{"compound": "ZrTiSi2(100)", "space_group": "Pmn2_1", "system": "3.7 Å slab", "method": "GGA-PBEsol", "DOS within ~0.2 eV of EF [states/eV per atom]": 0.742}